DFT (r2SCAN) predicts that a V_C^{0} center (next to 3 Si and 1 Sn) in ordered Sn0.5Si3Ge2.5C [P1, no. 1] (28-atom supercell) has a density of states within about 0.4 eV of the Fermi level of 0.182 states/eV per atom.
r²SCAN+D3(BJ) predicts that a Ba_Y center in A-type Y2O3 [P-3m1, no. 164] (on 1 of 18 sublattice sites) has a net spin moment of the cell of 0.926 μB and a largest spin moment on one atom of 0.147 μB.
DFT (r2SCAN) gives the Sc-Ni-Zn compound Sc2Ni2Zn [Immm, no. 71] a lattice constant a of 4.078 Å, a lattice constant b of 5.142 Å, a lattice constant c of 7.463 Å, a density of 5.787 g/cm³, a mean distance to the nearest neighbour of 2.479 Å and a shortest distance between two atoms of 2.350 Å.
vdW-DF-cx gives TiTaCo2Al4 [P4mm] a density of states within about 0.4 eV of the Fermi level of 0.695 states/eV per atom.
DFT (r2SCAN) predicts that the (110) face of Mg-Sc-Ir compound MgSc2Ir [P4/mmm, no. 123] (thickness t = 13.2 Å) has a density of states within about 0.2 eV of the Fermi level of 0.591 states/eV per atom.
DFT-PBEsol predicts that a S_As center (site 3 of 5) in ordered In0.25Ga0.75As0.625Sb0.375 [P3m1, no. 156] (on 1 of 15 sublattice sites) has a calculated gap between filled and empty levels of 0.000 eV.
DFT (r2SCAN) predicts that the (100) face of Mg-Hf-Zn compound MgHfZn [P4/nmm, no. 129] (thickness t = 6.4 Å) has a work function of 3.5 eV.
HISS gives an ultrathin sheet of In2SiS2Se [P-1, no. 2] (1-layer slab) an ionization potential of 5.6 eV.
DFT-PBEsol predicts that a (001)-oriented ordered Zr0.5Ti0.5O2 surface [C2/m, no. 12] (thickness t = 14.4 Å) has an ionization potential of 6.3 eV.
HSE12s+SOC gives a (100)-oriented BaRh2GeP surface [I4mm, no. 107] (thickness t = 8.0 Å) a density of states within about 0.2 eV of the Fermi level of 0.348 states/eV per atom.
EAM (force field) gives Zr3Ag5 [P4/mmm] (remark: doubtful: it relaxed to a cell whose proportions differ from the given one's by over 8%; without LO-TO splitting) a highest zone-center phonon of 193 cm-1.
DFT-PBEsol predicts that ordered In0.75Al0.25P0.25Sb0.75 [R3m, no. 160] has a density of states within about 0.4 eV of the Fermi level of 0.066 states/eV per atom.